At the r2SCAN meta-GGA level, Mg<sub>2</sub>CoIrAs<sub>2</sub> [Ibam] shows a bare plasma frequency ω<sub>pl</sub> of 2.06 eV, a root-mean-square Fermi velocity of 2.89 ×10⁵ m/s, a ρ<sub>0λ</sub> product of 36.3 ×10⁻¹⁶ Ω m², a plasma frequency along the direction where it is lowest of 1.57 eV, a largest principal value of ω<sub>p</sub> of 2.27 eV and a resistivity scaling figure of merit ρλ for the best axis of 29.3 ×10⁻¹⁶ Ω m². At the r2SCAN meta-GGA level, AuCr<sub>4</sub>Se<sub>8</sub> [F-43m] shows a number of 5d electrons per gold atom in filled states of 9.4, an occupied Au 5d band centre relative to E<sub>F</sub> of -3.98 eV, a number of 3d electrons per chromium atom in filled states of 4.8, an occupied Cr 3d band centre relative to E<sub>F</sub> of -1.96 eV, a number of 4p electrons per selenium atom in filled states of 4.5 and an occupied Se 4p band centre relative to E<sub>F</sub> of -2.72 eV.